Computed values

HSE06 hybrid DFT run on fluorite-type PtSn₂, tantalum incorporated on the tin sublattice, 1 in 16 (remark: doubtful) finished: substitution energy = 0.42 eV
DFT (PBEsol) run on PdSi3P4 [I-42m], neutral P vacancy, 32-atom cell finished: calculated HOMO-LUMO energy gap ΔE_HL = 0.000 eV
SCAN+rVV10 run on HfTa2Ge2 [P4/mbm] finished: formation enthalpy = -0.50 eV/atom
r2SCAN meta-GGA run on Br6 K2 Sc1 Tl1 [R3] finished: calculated largest spacing between adjacent energy levels near the Fermi level = 3.277 eV, calculated HOMO-LUMO energy gap ΔE_HL = 3.277 eV
r2SCAN meta-GGA run on Fe1 Pt3 [I4/mmm], (100) surface plane, 5.8 Å film finished: calculated E_gap = 0.00 eV
HSE06 hybrid DFT run on Al1 B1 In1 P3 [Pmn2₁], (100) surface plane, 11.1 Å film finished: calculated minimum direct band gap = 1.828 eV
r2SCAN meta-GGA run on RbZn2BO3Cl2 [R32] finished: formation enthalpy = -2.04 eV/atom
HSE06 hybrid DFT run on As2 Ga2 In3 Sb3 [I4̄m2], (100) surface plane, 4.4 Å film (remark: doubtful: it includes the strain energy of another functional's geometry) finished: surface energy σ = 0.38 J m⁻²
r2SCAN meta-GGA run on Ba1 Co2 F6 [P3̄1m] finished: mean atomic volume = 15.6 Å³/atom
HSE06 hybrid DFT run on O3 Pt1 Sr1 [R3̄], (112̄0) surface plane, 8.3 Å film finished: calculated E_gap = 2.30 eV
BLYP run on Co4 Fe4 Ni1 Pt1 [Amm2] (remark: doubtful: it includes the strain energy of another functional's geometry) finished: formation enthalpy = 0.02 eV/atom
DFT (PBEsol) run on In3 Se2 [Fdd2] finished: K_0 = 40 GPa
PET-OMAD-S (machine-learned potential) run on Ba1 Cu2 Si2 Sr1 [P3̄m1] (remark: without LO-TO splitting) finished: ω_max(Γ) = 294 1/cm
DFT (PBEsol) run on vacancy-ordered double perovskite Cs2TeBr6 [Fm-3m], Se substituting for Br, 1 in 24 finished: substitution energy = 2.30 eV
PBEsol+DMFT run on Fe4 Ge1, (110)-oriented slab, about 9 Å thick, with Co for the outermost Fe finished: largest lasting magnetic moment of any d shell in the paramagnetic regime = 2.163 Bohr magnetons, maximum instantaneous local moment of a d shell = 2.525 Bohr magnetons
HSE06 hybrid DFT run on Zn7S4Se3 [Cm] finished: unit-cell parameter a = 17.08 Å, b-axis length = 3.920 Å, lattice constant c = 9.595 Å
r²SCAN+rVV10 run on Co4 Ir3 [R3̄m] finished: net magnetization = 1.23 μ_B/atom
DFT (PBEsol) run on Ag1 Al7 [Fm3̄m], palladium incorporated on the silver sublattice, 1 in 4 finished: substitution energy = -1.56 eV
r2SCAN meta-GGA run on F6 K1 Os1 [R3̄], (112̄0) surface plane, 3.8 Å film finished: average nearest-neighbour interatomic distance = 1.988 Å, z_max − z_min of the slab's atomic positions = 2.625 Å, shortest interatomic distance d_min = 1.897 Å
HSE06 hybrid DFT run on Fe1 Ga5 Ru4 [P4/mmm], (110) surface plane, 8.4 Å film (remark: doubtful: it includes the strain energy of another functional's geometry) finished: surface energy σ = 1.63 J m⁻²
DFT (PBEsol) run on Sn3 Zn1 Zr5 [P6₃/mcm], mercury incorporated on the zinc sublattice, 1 in 4 finished: DOS within ~0.4 eV of E_F = 0.722 states/eV per atom
HSE06 hybrid DFT run on Ru2PtCuAl2 [Cmmm], neutral Al vacancy, 24-atom cell, from the pure elements (remark: doubtful: it includes the strain energy of another functional's geometry) finished: formation energy E_f = 4.94 eV
DFT (PBEsol) run on Co4 Ru1 Si5 [P4/mmm], nickel incorporated on the cobalt sublattice (next to 5 Co, 1 Ru and 8 Si), 1 in 16 finished: substitution energy = 0.30 eV
vdW-DF-C09 run on Nb2MoNi [P4/mmm] (remark: doubtful: it includes the strain energy of another functional's geometry) finished: formation enthalpy = -0.09 eV/atom
HSE06 hybrid DFT run on Al3 As2 In1 Sb2 [Cmm2], neutral missing indium atom, 32-atom cell, from the pure elements (remark: doubtful: it includes the strain energy of another functional's geometry) finished: formation energy E_f = 3.37 eV
HSE06 hybrid DFT run on In1 Mg1 Sc6 [P4/mmm], tantalum incorporated on the scandium sublattice (next to 2 In, 2 Mg and 8 Sc), 1 in 24 finished: substitution energy = 0.60 eV
DFT (PBEsol) run on SrRhGe3 [I4mm] (remark: without LO-TO splitting) finished: ω_max(Γ) = 247 1/cm
HSE06 hybrid DFT run on Pd1 Rh2 Y5 [Fmmm], neutral rhodium self-interstitial, 32-atom cell finished: DOS within ~0.4 eV of E_F = 0.622 states/eV per atom
r²SCAN+D3(BJ) run on V3Cu [Cmmm] finished: DOS within ~0.2 eV of E_F = 0.858 states/eV per atom, mean Fermi speed = 3.495 10⁵ m/s
vdW-DF3-opt1 run on Sc2CuGe2 [C2/m] finished: DOS within ~0.2 eV of E_F = 0.633 states/eV per atom
MS0 run on Cd1 Mg1 O4 Zn2 [I4̄], neutral missing magnesium atom, 32-atom cell finished: net μ_spin per cell = 2 Bohr magnetons, largest local magnetic moment (spin contribution) = 0.407 Bohr magnetons
DFT (PBEsol) run on La1 Pt2 Si1 Zn1 [P4/nmm], (100) surface plane, 6.3 Å film finished: surface energy σ = 1.27 J m⁻²